PBEsol on HSE06 geometries predicts that the complex formed by H in an interstitial position and Hf incorporated on the Si sublattice in alpha-quartz SiO2 (charge 0, spin 1/2, about C1 symmetry, nucleus: O with 1 Si at 1.60 Å and 1 Hf at 1.93 Å, 2.43 Å from the atom with the most spin) (remark: this charge is never the stable one) has an isotropic ¹⁷O hyperfine coupling a of -7.39 MHz, an axial ¹⁷O hyperfine coupling b (A∥ = a + 2b) of -7.49 MHz, a quadrupole coupling eQVzz/h of ¹⁷O of -2.57 MHz and a net spin on the atom (in its Voronoi cell) of 0.043 electrons.
HSE06-D3(BJ)//r2SCAN+rVV10 gives the reaction Hf(MeCp)2Me2 → Hf(MeCp)2Me* + Me* (Hf(MeCp)2Me2 = dimethylbis(methylcyclopentadienyl)hafnium) on amorphous Al2O3 with 7.2×10¹⁴ OH/cm² (2.22 nm² of surface per supercell) (remark: r2SCAN+rVV10 missed its lab check on barriers; a lower path may exist; includes a surface proton's move; one patch of a glass that a learned potential made; the slab has a lower form) an activation barrier (from the adsorbed state) of 1.11 eV.
PBEsol on HSE06 geometries predicts that Ag incorporated on the Ga sublattice in monoclinic InGaZnO4 (P2/m, monoclinic) (Ga and Zn ordered in rows, charge -1, spin 1/2, about Cs symmetry, nucleus: In with 6 O at 2.16 to 2.23 Å, 3.68 Å from the atom with the most spin) has a quadrupole coupling eQVzz/h of ¹¹⁵In of 186 MHz and a net spin on the atom (in its Voronoi cell) of 0.000 electrons.
PBE0-D3(BJ)//ωB97X-D3(BJ) predicts that dissociative electron attachment to gas-phase WO(NH2) producing WO⁻ and NH2 (remark: not checked against measurements) has a thermochemical threshold energy at 0 K of 3.03 eV.
RPBE//rev-vdW-DF2 predicts that the reaction Ru(CH2CHCHCH2)(PhEt)* → Ru(cyclo[C(CHCH3)CHCHCHCHCH])(CH2CHCHCH2)* + H* on Ru(0001) precovered with 0.6 PhEt per nm² (1.59 nm² cell, PhEt: ethylbenzene) (remark: the reactant is unbound in this method, so this means little) has an activation barrier from the adsorbed reactant of 0.39 eV.
transition-state theory on ωB97M-V//r2SCAN+rVV10 gives the reaction SiMe3(NMe2) → SiMe3* + NMe2* (with further changes of bonds; SiMe3(NMe2) = (dimethylamino)trimethylsilane) on hydroxylated (-111) surface of monoclinic HfO2 with terminal and bridging OH coverages of 2.3 and 2.3 nm⁻², respectively (supercell area 1.31 nm², p_gas = 10 Pa) (remark: r2SCAN+rVV10 missed its lab check on sticking probabilities; a lower path may exist; with estimated vibrations) a log10 of the rate constant of the reaction from the adsorbed state in s⁻¹ (250 °C) of 0.9.
ωB97M-V//ωB97X-D3(BJ) predicts that the gas-phase dissociation Ni(dmamp)2⁻ → Ni(dmamp) + dmamp⁻ (dmamp: 1-dimethylamino-2-methyl-2-propoxo) (remark: not checked against measurements) has a dissociation energy at 0 K of 2.81 eV.
PBEsol on rescaled r2SCAN geometries predicts that an unsupported nanowire of diameter 0.45 nm with its axis along [100], made of orthorhombic PtSi (Pnma, orthorhombic) (6-atom Pt3Si3 repeat unit) (remark: not checked against measurements; partly reconstructed from the ideal cut) has an excess energy over the bulk crystal (0 K) of 1.569 eV/atom and an excess energy per nominal surface area (0 K) of 1.90 J/m².